DFT results

Formula & Symmetry & Method & Remark & Result \\
\hline
Y$_{3}$MnGaS$_{7}$ & No. 173 & r2SCAN meta-GGA & - & average volume per atom 21 Å³ per atom \\
BaZr2F10 & C2/c & HSE06 hybrid DFT & - & theoretical smallest direct band-gap energy E$_{g}$,dir 8.30 eV; theoretical SOC-corrected band gap 8.29 eV \\
Ni3Cu2Al2 & C2/m & r2SCAN meta-GGA & - & Al quadrupolar coupling magnitude 3.21 MHz; frequency of the uppermost Al NQR line 0.962 MHz \\
CsK$_{4}$CuSb$_{2}$ & No. 166 & r2SCAN+rVV10 & - & hole effective mass in the ab plane 1.7 m₀; c-axis hole effective mass 0.77 m₀ \\
LaSc$_{2}$Ir$_{9}$ & No. 166 & r2SCAN meta-GGA & - & Sc quadrupolar coupling magnitude 6.26 MHz; frequency of the uppermost Sc NQR line 1.34 MHz \\
La2Co2GeSi & P4mm & r2SCAN meta-GGA & - & average volume per atom 20 Å³ per atom \\
TlGeBrF$_{6}$ & No. 1 & r2SCAN meta-GGA & - & ΔH$_{f}$ -2.1 eV per atom \\
Ba$_{3}$Zn$_{2}$Sb$_{4}$ & No. 12 & r2SCAN+rVV10 & metallic, and in good metals electrons carry most of the heat & ratio of bulk modulus to shear modulus 1.72; longitudinal sound velocity 3.41 km s⁻¹; transverse wave speed c$_{T}$ 1.95 km s⁻¹; Debye sound velocity v$_{D}$ 2.17 km s⁻¹; Debye temperature θ$_{D}$ 201 K; glass limit of κ$_{lat}$ 0.40 W/m-K \\
CrNi2B4 & Immm & r2SCAN meta-GGA & - & CIE 1976 lightness 77; a* 1; yellowness (b*) 4; CIE 1976 a,b chroma 4 \\
Rh$_{6}$Zn$_{5}$Sn & No. 65 & r2SCAN meta-GGA & - & 4d-projected local density of states at the Fermi level per eV per rhodium atom 0.51; 3d-projected local density of states at the Fermi level per eV per zinc atom 0.015; 5s-projected local density of states at the Fermi level per eV per tin atom 0.036; 5p-projected local density of states at the Fermi level per eV per tin atom 0.16 \\
Cs$_{2}$RbH$_{3}$ & No. 139 & r2SCAN+rVV10 shifted to the HSE06 gap & - & n$_{∞}$ 1.68; electronic part of the relative permittivity (ε$_{el}$) 2.82; 589 nm refractive index 1.74; long-wavelength refractive-index anisotropy 0.004; Δn(589 nm) 0.005; Abbe number 15 \\
Ba$_{2}$FePtO$_{6}$ & No. 166 & HSE06 hybrid DFT & - & max. abs. magnetic moment per Fe atom (within atomic spheres) 3.88 μ_B; max. abs. magnetic moment per Pt atom (within atomic spheres) 0.43 μ_B; max. abs. magnetic moment per O atom (within atomic spheres) 0.23 μ_B \\
Cr$_{2}$O(PO$_{4}$) & No. 15 & r2SCAN+U & - & average electron effective mass 2.70 m₀ \\
Mn$_{2}$RuIr & No. 123 & r2SCAN meta-GGA & - & logarithmic volume derivative of the magnetic moment 1.05; bulk modulus (K) 207 GPa \\
Fe$_{2}$VSe$_{3}$ & No. 11 & r2SCAN meta-GGA & - & mean local plus induced spin moment per V atom 1.9 μ_B \\
BaPtBi$_{3}$ & No. 31 & r2SCAN+rVV10 & - & G 14.7 GPa; E 40.7 GPa; Poisson's ratio (μ) 0.38; ρ$_{calc}$ 10.3 g/cm3; bulk modulus (K) 56.8 GPa; A$_{U}$ 0.66 \\